First-principles data

Compound  System  Functional  Remark  Result
Si(111), with one H on each top Si atom, then modified (added H: 6.9 per nm²)  recoil ejection of SiH3 from the surface, SiH₃ group with 1 Si–Si back-bond and its Si at 0.68 Å below the outermost atom, launched as a whole along the outward normal, 1.15 nm² surface cell, T = 0 K  DFT (r2SCAN)  this method missed its lab check on differences between elements' cohesive energies  unrelaxed removal energy of neutral SiH₃ (all atoms fixed) 2.87 eV
α-quartz SiO2(0001) with 9.7 geminal silanols per nm², then modified (added HF: 0.7 per nm²)  recoil ejection of F from the surface, F atom 2.44 Å below the topmost atom, with 1 F-Si bond to the surface, recoil along the outward surface normal, 1.44 nm² cell, 0 K  DFT (r2SCAN)  not checked against measurements  vertical dissociation energy for removing a neutral fluorine atom at fixed geometry 7.09 eV